When the reaction Hf(NMe2)4 → Hf(NMe2)3* + NMe2* (Hf(NMe2)4 = tetrakis(dimethylamido)hafnium) at a full inhibitor layer of aniline (bound by aniline → C6H6N* + ½ H2; 4.3 per nm²) on pristine (110) surface of NiAl (lateral cell area 0.92 nm², under 10 Pa of gas) is calculated with transition-state theory on r2SCAN+rVV10 (remark: not checked against measurements; from a constrained structure, not a true saddle; its electronic state is in doubt; the final products' energy is unknown; the inhibitors move aside, over an unknown barrier; with estimated vibrations), the log10 of the net rate per site in s⁻¹ at 150 °C, ignoring competing reactions is -53.6, the log10 of the net rate per site in s⁻¹ at 250 °C, ignoring competing reactions is -44.6 and the log10 of the net rate per site in s⁻¹ at 350 °C, ignoring competing reactions is -38.5.
We ran one-shot HSE06 on r2SCAN+rVV10 orbitals and geometries on a free-standing Hf₀.₅Zr₀.₅O₂ slab (parent phase: non-polar orthorhombic Pbcn, orientation: (001), cation layers: 6) (indices defined for lattice constants 5.0, 5.7, 5.2 Å, hafnium and zirconium occupying alternate planes, double-sided adsorption with 1 H₂O per side in a 28 Å² cell) (remark: not checked against measurements; sensitive to the arrangement of H; the k-mesh can miss a band edge) and found that its electron affinity measured from the bulk E_C to the mean of the two surface vacuum levels is 1.07 eV.
We ran r2SCAN on an O atom (bonded to 4 In; 3.67 Å from the defect) at interstitial H (charge -1; as a hydroxyl; nearest metals In at 2.5 Å, In at 2.6 Å, In at 2.6 Å, In at 2.7 Å and In at 3.0 Å) in amorphous In-Zn-O with In:Zn = 5:1 (remark: such values missed their lab check; a learned potential made the glass; it may ionize in a larger cell; metals trap two of the electrons, and in HSE06 such forms are almost never as stable as charge +1; includes a lasting rearrangement of the glass) and found that its nuclear quadrupole coupling constant C_Q of ¹⁷O is -2.12 MHz and its electric field gradient asymmetry parameter is 0.48.
When an interstitial phosphorus atom in ZnTe is calculated with r2SCAN+rVV10 with HSE06 band edges (remark: a lower state may be missing), the max. stable charge state q is 1 e and the lowest thermodynamically stable charge state is -1 e.
We ran rev-vdW-DF2 on COOH adspecies on the Al termination of RuAl(100) (remark: this method missed its lab check) and found that its ΔE_form with H₂O, CH₄ and H₂ gases as the energy reference is 0.82 eV.
When the asymmetric 56° (1̄ 1 1̄0)/(1 0 1) GB in C11b-MoSi₂ is calculated with r2SCAN, the excess volume per area, ΔV/A is 0.41 Å, the minimum Si–Si separation is 2.27 Å, the min. Si-Mo interatomic distance, d_min is 2.44 Å and the minimum Mo–Mo separation is 3.02 Å.
When the hydrogen–hafnium neutral-atom pair in isolation (lowest state found, E(AB) − E(A) − E(B)) is calculated with scalar-relativistic MP2 (remark: not checked against measurements; lacks spin-orbit coupling, which matters here), the pair potential V(r) at r = 0.45 Å is 170.3 eV, the pair potential V(r) at r = 0.5 Å is 125.4 eV, the pair potential V(r) at r = 0.6 Å is 70.41 eV, the pair potential V(r) at r = 0.7 Å is 40.92 eV, the pair potential V(r) at r = 0.8 Å is 24.36 eV and the pair potential V(r) at r = 0.9 Å is 14.50 eV.
We ran HSE06-D3(BJ)//r2SCAN+rVV10 on the etch step (*O)3Hf(OH) + HF(g) → (*O)3HfF + H2O(g) (HF replacing OH; Hf in place of the reacting Si atom) on α-cristobalite SiO₂(101) surface with 4.9 single silanols/nm² (1.63 nm² surface cell) (remark: the saddle covers only a later part of the step) and found that its theoretical band gap of the thin slab at the transition state, including surface states is 7.54 eV.